DFT results

The reaction B-C + H2O → B-OH + H-C of one molecule with one B-C bond in amorphous SiBCN (hydrogen content 8 at.%, cell composition Si28B24N54C8H10) (at one 1.6 Å bond picked as typical, with the attacked B bonded to 2 N and 1 C, and the leaving C to 4 B at angles of 108°, 118° and 119° to the bond) was studied in r²SCAN on r²SCAN+rVV10 geometries (remark: the same calculation in r2SCAN+rVV10 missed its lab check on reaction energies; the glass is a bond-switching model; this glass's gap and easiest reactions may be those of defects), where its energy of the product minus that of the free molecule plus the empty glass equals 0.56 eV.
*Al(CH3)3 + *RhF6 → *Al(CH3)3F + *RhF5 on the mixed Al/Rh-terminated RhAl(110) surface was studied in r²SCAN+rVV10//rev-vdW-DF2 (remark: this method puts whole depositions too far uphill), where its ΔrE for separately adsorbed species equals -3.64 eV.
Within rev-vdW-DF2//r²SCAN+rVV10, the reaction MoCl5 → MoCl4* + Cl* at a full inhibitor layer of butanethiol (bound by BuSH → C4H9S* + ½ H2; 5.6 per nm²), less one molecule per cell, on bare TiN(100) slab (1.78 nm² cell) (remark: not checked against measurements; other bonds change too; the inhibitors move aside, over an unknown barrier; the reference layer relaxed to a lower form) is found to have a reaction energy from the separated reactants to the adsorbed products of -2.22 eV.
Within RPBE//rev-vdW-DF2, N2H4(ads) → NH2NH(ads) + H(ads) on the Mo(111) surface (remark: not checked against measurements) is found to have a ΔrE for separately adsorbed species of -1.06 eV.
the surface reaction Al(C2H5)3I* → Al(C2H5)3* + I* on the Al-terminated γ-TiAl(110) surface was studied in r²SCAN+rVV10//rev-vdW-DF2 (remark: this method puts whole depositions too far uphill; the slab's lower magnetic state isn't used), where its ΔrE for separately adsorbed species equals -0.32 eV.
Within r²SCAN+rVV10, the reaction O-H* + Hf(NMe2)4 → O-Hf(NMe2)3* + HNMe2 (Hf(NMe2)4 = tetrakis(dimethylamido)hafnium) at a full inhibitor layer of butanal (bound by butanal + H* → C4H9O*; 3.0 per nm²), less one molecule per cell, on m-ZrO2(-111) hydroxylated with 4.5 bridging OH nm⁻² (1.33 nm² cell) (remark: not checked against measurements) is found to have a reaction energy from the separated reactants to the adsorbed products of -2.04 eV.
Within rev-vdW-DF2, the reaction CHCHCHCHC* → CCHCHCHC* + H* on Co(0001) (remark: not checked against measurements) is found to have a ΔrE for separately adsorbed species of -0.33 eV.
Within optB88-vdW//rev-vdW-DF2, H atom transfer from adsorbed CH3CHCHC to the Al-terminated Al3Ti(110) surface, leaving CH2CHCHC* (remark: not checked against measurements) is found to have a ΔrE for separately adsorbed species of 0.31 eV.
The reaction Si-O + HF → Si-F + H-O of one molecule with one Si-O bond in borophosphosilicate glass (BPSG) with 3 B and 2 P atoms per 14 Si atoms (Si28B6P4O75 cell) (at one 1.61 Å bond picked as typical, with the attacked Si bonded to 4 O, and the leaving O to 2 Si at an angle of 150° to the bond) was studied in rev-vdW-DF2 on r²SCAN+rVV10 geometries (remark: the same calculation in r2SCAN+rVV10 missed its lab check on reaction energies; the glass is a bond-switching model), where its energy of the product minus that of the free molecule plus the empty glass equals 0.20 eV.
the Co(PF3)2* fragmentation step giving Co(PF3)* + PF3* on a CoSi(100) slab with an Co/Si mixed termination was studied in r²SCAN+rVV10//rev-vdW-DF2 (remark: this method puts whole depositions too far uphill; a bond is so stretched that an adsorbate may be little more than its pieces; the energy of spin polarization is rev-vdW-DF2's; the slab's lower magnetic state isn't used), where its ΔrE for separately adsorbed species equals 0.04 eV.
Within rev-vdW-DF2, *CH2C(O)CHNCH + *O → *CH2C(O)CHNC + *OH on Cu(111) (remark: not checked against measurements) is found to have a ΔrE for separately adsorbed species of -0.40 eV.
The reaction HfCp(NMe2)3 → C11H22HfN3* + H* (by C-H scission; HfCp(NMe2)3 = (cyclopentadienyl)tris(dimethylamido)hafnium) at a full inhibitor layer of butanethiol (bound by BuSH → C4H9S* + ½ H2; 5.7 per nm²), less one molecule per cell, on bare Ru(0001) (1.57 nm² cell) was studied in optB88-vdW//r²SCAN+rVV10 (remark: not checked against measurements; a product has no bond to the surface, and might desorb), where its reaction energy from the separated reactants to the adsorbed products equals 0.29 eV.
Within RPBE//rev-vdW-DF2, the reaction CuCl* → Cu* + Cl* on Al-terminated θ-CuAl2(001) precovered with 15.7 Al per nm² (1.46 nm² cell) (remark: this method puts whole depositions too far uphill; the surface itself rearranges; an adsorbed state may be short-lived; it may split as it lands) is found to have a ΔrE for separately adsorbed species of -0.56 eV.
Within HSE06-D3(BJ)//r²SCAN+rVV10, the reaction [C2H2N3]* + Hf(NMe2)4 → NMe2* + [C2H2N3]Hf(NMe2)3* (Hf(NMe2)4 = tetrakis(dimethylamido)hafnium) at a full inhibitor layer of 1,2,4-triazole (bound by triazole + OH* → C2H2N3* + H2O; 4.2 per nm²), less one molecule per cell, on amorphous HfO2 surface bearing 6.7 OH groups per nm² (1.19 nm² cell) (remark: not checked against measurements; one patch of a glass that a learned potential made) is found to have a reaction energy from the separated reactants to the adsorbed products of -1.04 eV.
The etch step *NbOF2 + *F → NbOF3(g) (the Nb is an adatom, and takes F from the terrace) on Nb(110) with 3.3×10¹⁴ F/cm² on its terrace (1.23 nm² cell) was studied in r²SCAN+rVV10 (remark: not checked against measurements; its electronic state is in doubt), where its net reaction energy after product desorption equals 3.91 eV, its ΔE_rxn before desorption of the products equals 0.44 eV, its E_des(product) equals 3.47 eV and its E(adsorbed product, lowest form found) − E(reactant state) equals 0.21 eV.
Within r²SCAN+rVV10, the reaction O-H* + HfCp(OMe)3 → O-Hf(C5H5)(OMe)2* + MeOH (HfCp(OMe)3 = (cyclopentadienyl)trimethoxohafnium) on amorphous Al2O3 surface bearing 7.2 OH groups per nm² (1.11 nm² cell) (remark: not checked against measurements; one patch of a glass that a learned potential made; the slab has a lower form) is found to have a reaction energy from the separated reactants to the adsorbed products of -1.97 eV, a ΔE, separated reactants → separated products of -1.54 eV and an energy of desorption of the volatile product of 0.43 eV.
the elementary step SiICH3* → SiCH3* + I* on Si-terminated MoSi2(10-11) (hexagonal phase) was studied in r²SCAN+rVV10//rev-vdW-DF2 (remark: not checked against measurements; the surface itself rearranges), where its ΔrE for separately adsorbed species equals -0.71 eV.
Within r²SCAN+rVV10//rev-vdW-DF2, bond cleavage in Mo(NH)Br3* yielding MoNBr3* and H* on the Mo/N-terminated (001) facet of β-phase Mo2N (remark: this method puts whole depositions too far uphill; the program warned about an electronic state) is found to have a ΔrE for separately adsorbed species of -0.17 eV.
Within optB88-vdW//r²SCAN+rVV10, the reaction H2 → H* + H* on clean CoSi2(111) terminated by a Si-Co-Si trilayer (1.10 nm² cell) (remark: not checked against measurements) is found to have a reaction energy from the separated reactants to the adsorbed products of -0.47 eV.
the surface reaction CCHCHCHC_ads → CCHCHCC_ads + H_ads on NiAl(110), Al/Ni termination was studied in RPBE//rev-vdW-DF2 (remark: not checked against measurements), where its ΔrE for separately adsorbed species equals 0.86 eV.
The reaction Sn (second layer) + Ge (top layer) → Sn (top layer) + Ge (second layer) (direct exchange between the top two layers; the two bonded atoms swap places directly, with no adatom or vacancy to help) on clean Ge(001) 2×1 (2.56 nm² cell) was studied in HSE06-D3(BJ)//r²SCAN+rVV10 (remark: not checked against measurements; a bare dimer is flat rather than buckled in some state), where its E_rxn equals -0.18 eV and its ΔEr (product at best site found) equals -0.27 eV.
Within RPBE//rev-vdW-DF2, the reaction SiF2N(CH3)2* → SiFN(CH3)2* + F* on Si-terminated IrSi(011) (axes b < a < c) (remark: not checked against measurements) is found to have a ΔrE for separately adsorbed species of -0.28 eV.
SiClOCH(CH3)2* dissociation into SiOCH(CH3)2* and Cl* on the Si-terminated C49-TiSi2(021) surface (a < c < b) was studied in optB88-vdW//rev-vdW-DF2 (remark: not checked against measurements), where its ΔrE for separately adsorbed species equals -0.49 eV.
Within optB88-vdW//rev-vdW-DF2, the reaction cyclo[C(CH3)CH2CH2CHCH]* → MeCpH* + H* on Ir(111) (MeCpH: 1-methylcyclopentadiene) (remark: not checked against measurements) is found to have a ΔrE for separately adsorbed species of -0.48 eV.
Within optB88-vdW//rev-vdW-DF2, the reaction SiHCl* → SiH* + Cl* on Ru/Si-terminated CsCl-type RuSi(110) (remark: not checked against measurements) is found to have a ΔrE for separately adsorbed species of 0.62 eV.
The reaction O-H* + HfCp(NMe2)3 → O-Hf(C5H5)(NMe2)2* + HNMe2 (HfCp(NMe2)3 = (cyclopentadienyl)tris(dimethylamido)hafnium) on amorphous WO3 with an OH density of 4.1 nm⁻², as a model of native W oxide (1.46 nm² cell) was studied in rev-vdW-DF2//r²SCAN+rVV10 (remark: not checked against measurements; one patch of a glass that a learned potential made), where its reaction energy from the separated reactants to the adsorbed products equals -2.15 eV, its ΔE, separated reactants → separated products equals -1.37 eV and its energy of desorption of the volatile product equals 0.78 eV.
The reaction H* + H* → H2(g) (recombinative desorption) at neighbouring atoms of two dimers in one row (Si-H and Si-H) on Si(001)-2×1 surface with a single subsurface Sb atom beneath the reactive site, otherwise clean (2.36 nm² cell) was studied in HSE06-D3(BJ)//r²SCAN+rVV10 (remark: not checked against measurements; its electronic state is in doubt), where its reaction energy including product desorption equals 2.05 eV, its energy of reaction to the adsorbed products (desorption not included) equals 1.96 eV and its energy required to desorb the gaseous product equals 0.09 eV.
The reaction [C5H7O2]* + Ru(tmm)(CO)3 → [C5H7O2]Ru(tmm)(CO)2* + CO (Ru(tmm)(CO)3 = tricarbonyl(trimethylenemethane)ruthenium) at a full inhibitor layer of acetylacetone (enol) (bound by Hacac + OH* → C5H7O2* + H2O; 2.0 per nm²), less one molecule per cell, on amorphous TiO2 with 4.1 OH per nm² (1.46 nm² cell) was studied in HSE06-D3(BJ)//r²SCAN+rVV10 (remark: not checked against measurements; one patch of a glass that a learned potential made), where its reaction energy from the separated reactants to the adsorbed products equals 0.89 eV and its ΔE, separated reactants → separated products equals 1.11 eV.
Within rev-vdW-DF2//r²SCAN+rVV10, the reaction SiH2Cl* → SiHCl* + H* (decomposition of an adsorbed fragment; the group's H moves to a surface Si atom that is two bonds from its site, and its Si atom bonds to a surface Ge atom that is two bonds from its site) at the two atoms of one dimer (Si-SiH2Cl and Si-Cl) on otherwise clean Si0.5Ge0.5(001)-(2×1) strained to the Si lattice constant (−2.0%) (2.36 nm² cell) (remark: not checked against measurements; one random arrangement of the alloy) is found to have a ΔEr (product at best site found) of -0.47 eV.
Within ωB97M-V//r²SCAN+rVV10 with a CCSD(T) cluster correction, the reaction O-SiH2(NEt2)* → O-SiH2(NHEt)* + CH2=CH2 (alkene elimination; following O-H* + SiH2(NEt2)2 → O-SiH2(NEt2)* + HNEt2; the grafted Si is bonded to one O of the surface) on silanol-terminated SiO2(101) in the α-cristobalite structure, αOH = 4.9 OH/nm² (single silanols only) (1.63 nm² cell) (remark: not checked against measurements) is found to have a reaction energy including product desorption of 0.79 eV, an energy of reaction to the adsorbed products (desorption not included) of 0.79 eV and an energy required to desorb the gaseous product of 0.00 eV.
Within r²SCAN+rVV10, the ligand transfer O* + NbCl5 → O-NbCl4* + Cl*, which hands Cl to a top Mo atom (originally bonded to 6 O) on clean (010)-oriented α-MoO3 slab (1.29 nm² cell) (remark: not checked against measurements; other bonds change too; the slab may be too thin) is found to have a reaction energy from the separated reactants to the product, at the best site found of 0.30 eV.
Within r²SCAN+rVV10, the reaction CH3* + H* → CH4(g) (recombinative desorption) at two neighbouring top atoms (Ga-CH3 and Ga-H) on otherwise H-covered In0.25Ga0.75N(0001) (H on three top atoms in four, 1.11 nm² cell) (remark: not checked against measurements; one random arrangement of the alloy) is found to have a reaction energy including product desorption of 2.07 eV, an energy of reaction to the adsorbed products (desorption not included) of 1.81 eV and an energy required to desorb the gaseous product of 0.26 eV.